Simulation summary

Formula & System & Functional & Distance from P to its nearest bonded In neighbour [Å] & Longest P-In bond distance [Å] & Surface–adsorbate P–Mo bond length [Å] \\
\hline
clean InP(110) & surface P atom (bonded to 3 In, and to Mo of the adsorbate; 0.3 Å below the adsorbate-free surface's top heavy atom) beside intact adsorbed MoF6, coverage 0.68 per nm² & r2SCAN+rVV10 & 2.54 & 2.58 & 2.72 \\